Computed values

Calculations on the Ge/Si₀.₆₂₅Ge₀.₃₇₅ heterojunction, pseudomorphic on Si(110) with HSE06+SOC yield a conduction-band edge of Si₀.₆₂₅Ge₀.₃₇₅ above that of Ge of -0.0632 eV, a valence-band edge of Ge above that of Si₀.₆₂₅Ge₀.₃₇₅ of 0.685 eV, a calculated bandgap of Ge of 0.173 eV and a calculated bandgap of Si₀.₆₂₅Ge₀.₃₇₅ of 0.795 eV.

With HSE06+SOC, we obtain for the InP₀.₅Sb₀.₅/Al₀.₂₅Ga₀.₇₅Sb heterojunction, pseudomorphic on Al₀.₂₅Ga₀.₇₅Sb(001) a conduction-band edge of Al₀.₂₅Ga₀.₇₅Sb above that of InP₀.₅Sb₀.₅ of 0.576 eV, a valence-band edge of InP₀.₅Sb₀.₅ above that of Al₀.₂₅Ga₀.₇₅Sb of -0.186 eV, a calculated bandgap of InP₀.₅Sb₀.₅ of 0.482 eV and a calculated bandgap of Al₀.₂₅Ga₀.₇₅Sb of 0.872 eV.